First-principles data

vdW-DF-cx gives MgZrIrAl (space group #216) a m$_{h}$* (harmonic average over directions) of 0.613 m_e.

TASK predicts that lithium orthophosphate (space group #121) (remark: doubtful) has a m$_{h}$* (harmonic average over directions) of 7.287 m_e.

DFT-LDA gives Hf$_{3}$TiS$_{5}$Se$_{3}$ (space group #8) (remark: doubtful: the gap is so narrow that the bands may be inverted) a m$_{h}$* (harmonic average over directions) of 0.338 m_e.

r2SCAN+D3(BJ) gives a freestanding sheet of Ga$_{2}$SeS (space group #6) (1L) (remark: doubtful) a m$_{h}$* (harmonic average over directions) of 3.068 m_e.